{"formula": "ordered InSb₀.₂₅As₀.₇₅", "sg": "P4̄3m", "xc": "B3PW91", "calculated E_gap [eV]": 0.00}
{"formula": "Zn₃Pb₃TeS₂Se₃", "sg": "P31m", "xc": "HSE06@PBE", "calculated E_gap [eV]": 1.45}